Simulation summary

| formula | space group | case | theory | remark | E_b (positive if bound) [eV] |
|---|---|---|---|---|---|
| Cu | Fm-3m, No. 225 | pair of carbon and hydrogen interstitials, 108-site cell, pair separation 2.73 Å, 2 common host neighbours, C with 6 and H with 6 Cu neighbours | r²SCAN | not checked against measurements | -0.048 |